Simulation summary

PBEsol predicts that the (111) face of Zr₃O (space group #36) has a surface energy γ of 1.92 J m⁻².
r2SCAN+rVV10 predicts that the (012) face of CaPbSnGeTe₄ (space group #47) has a surface energy γ of 0.41 J m⁻².